DFT results

rev-vdW-DF2 run on the reaction Rh(cod)(Cp)* → Rh(cyclo[CH2CH2CHCHCH2CHCHCH])(Cp)* + H* on Rh(111) precovered with 5.1 H per nm², 1.57 nm² cell, cod: 1,5-cyclooctadiene finished: C-H bond length in the transition state (breaking bond) = 1.53 Å, imaginary frequency of the transition state (magnitude, rigid slab) = 829 cm^-1, net Bader charge of the adsorbate at the transition state = 0.18 e, ZPE(TS) − ZPE(reactant state) = -0.15 eV
rev-vdW-DF2 run on CHC(CF3)O + O → CC(CF3)O + OH reaction with all species adsorbed on Ru(0001) finished: C-H bond length in the transition state (breaking bond) = 1.49 Å, r(H···O) of the newly forming bond in the transition structure = 1.28 Å, imaginary frequency of the transition state (magnitude, rigid slab) = 1658 cm^-1, net Bader charge of the adsorbate at the transition state = -1.62 e, ZPE(TS) − ZPE(reactant state) = -0.15 eV